Computed values

Q: What does HSE06 give for O_i near the a-HfO2/a-InGaZnO4 interface (1.1 Å from interface 1 inside amorphous InGaZnO4, coordinated by 1 Hf + 1 O + 1 Zn in the +2 charge state and by 2 In + 1 Zn in the -2 state) (remark: one site in one model; includes a wider rearrangement of the stack; the defect moves or rebonds away from this site; not converged with the cell's size; this method missed its lab check)?
A: The thermodynamic charge-state transition energy (+2/-1) measured from the valence band top of amorphous InGaZnO4 is 1.25 eV, the thermodynamic transition level (+2/-1), energy below the conduction band minimum of amorphous InGaZnO4 is 1.38 eV, the thermodynamic charge-state transition energy (+2/-1) measured from the valence band top of amorphous HfO2 is 0.99 eV and the thermodynamic transition level (+2/-1), energy below the conduction band minimum of amorphous HfO2 is 4.57 eV.

Task: estimate the r²SCAN result for interstitial O near the a-SiO2/a-InGaZnO4 interface (model 2) (within amorphous SiO2, 1.9 Å off interface 2, attached to 1 O in charge state q = +1, to 1 In and 1 Si in charge state q = -2) (remark: one site in one model; the same calculation in HSE06 missed its lab check).
Answer: thermodynamic charge-state transition energy (+1/0) measured from the valence band top of amorphous InGaZnO4 0.42 eV

Task: estimate the TASK result for an O vacancy with added N near the interface of amorphous Al2O3 on amorphous InGaZnO4 (1.2 Å into the amorphous Al2O3 from interface 1) (remark: one site in one model; a metastable level in HSE06; includes a wider rearrangement of the stack; the same calculation in HSE06 missed its lab check).
Answer: thermodynamic charge-state transition energy (+2/+1) measured from the valence band top of amorphous InGaZnO4 2.23 eV